DD-PBE0 on HSE06 geometries gives the C_O–In_Hf complex in monoclinic HfO2 in P2_1/c, No. 14 (charge 0, spin 1/2, on the O site with 3 Hf at a mean 2.08 Å, about C1 symmetry, nucleus: O with 3 Hf at 2.13 to 2.18 Å and 1 In at 2.42 Å, 2.87 Å from the atom with the most spin) (remark: the sign means little, as η is near 1) a ¹⁷O nuclear quadrupole coupling e²Qq/h of -0.53 MHz.
DFT-HSE06 predicts that the P_Si–Ti_Hf complex in zircon-type HfSiO4 (charge 0, spin 1/2, about C2v symmetry, nucleus: O with 1 Si at 1.63 Å, 1 Ti at 2.09 Å and 1 Hf at 2.21 Å, 2.09 Å from the atom with the most spin, mean of 2 alike) (remark: the sign means little, as η is near 1) has a ¹⁷O nuclear quadrupole coupling e²Qq/h of -2.81 MHz and a quadrupolar asymmetry parameter ηQ of 1.
PBEsol on HSE06 geometries gives the Hf_Al–N_O complex in α-Al2O3 in R-3c, No. 167 (charge -1, spin 1/2, about C1 symmetry, nucleus: O with 3 Al at 1.81 to 2.05 Å and 1 Hf at 2.21 Å, 2.21 Å from the atom with the most spin) (remark: the sign means little, as η is near 1) a ¹⁷O nuclear quadrupole coupling e²Qq/h of 2.24 MHz.
r²SCAN on HSE06 geometries predicts that La on Zr's site next to La on Zr's site in monoclinic ZrO2 in P21/c (charge -1, spin 1/2, about C1 symmetry, nucleus: O with 2 Zr at 2.18 Å and 1 La at 2.54 Å, with the most spin) (remark: this charge is never the stable one) has a ¹⁷O nuclear quadrupole coupling e²Qq/h of -13.0 MHz and a Voronoi spin population of the atom of 0.746 electrons.
r²SCAN on HSE06 geometries gives the Al_Ga–Li_Ga complex in monoclinic Ga2O3 (charge 0, spin 1, on the Ga site with 4 O at a mean 1.84 Å and the Ga site with 6 O at a mean 2.00 Å, about C1 symmetry, nucleus: O with 3 Ga at 1.85 to 2.00 Å, 2.49 Å from the atom with the most spin) a ¹⁷O nuclear quadrupole coupling e²Qq/h of 2.91 MHz and a Voronoi spin population of the atom of 0.157 electrons.
r²SCAN on HSE06 geometries gives Ga on Hf's site next to Ta on Hf's site in HfZrO4 in Pc (polar orthorhombic phase, Hf and Zr in alternate (001) planes, charge +1, spin 1/2, about C1 symmetry, nucleus: O with 1 Ga at 2.02 Å, 1 Zr at 2.35 Å and 1 Hf at 2.37 Å, with the most spin) (remark: a lower, rearranged state exists) a ¹⁷O nuclear quadrupole coupling e²Qq/h of -11.1 MHz and a Voronoi spin population of the atom of 0.718 electrons.
r²SCAN on HSE06 geometries predicts that Sc on Mg's site next to Sc on Mg's site in MgO in Fm-3m (charge +1, spin 1/2, about D2h symmetry, nucleus: O with 6 Mg at 2.09 to 2.10 Å, 4.71 Å from the atom with the most spin, mean of 2 alike) has a ¹⁷O nuclear quadrupole coupling e²Qq/h of 0.31 MHz and a Voronoi spin population of the atom of 0.002 electrons.
DFT-HSE06 predicts that the F_O–V_O complex in zircon-type ZrSiO4 (charge -2, spin 1/2, about Cs symmetry, nucleus: O with 1 Si at 1.62 Å and 2 Zr at 2.13 to 2.26 Å, 3.88 Å from the atom with the most spin, mean of 2 alike) (remark: the sign means little, as η is near 1) has a ¹⁷O nuclear quadrupole coupling e²Qq/h of -2.56 MHz and a quadrupolar asymmetry parameter ηQ of 0.96.